Computed values

[r2SCAN+rVV10] a-MoO3 with 4.1 OH/nm² (Mo native oxide model), ethanol adsorbed, in-plane cell area 1.46 nm² (remark: one patch of a glass that a learned potential made): shortest distance from the molecule's O to the surface's H = 1.65 Å, shortest distance from the molecule's H to the surface's O = 1.81 Å, net Bader charge of the adsorbed molecule = 0.07 e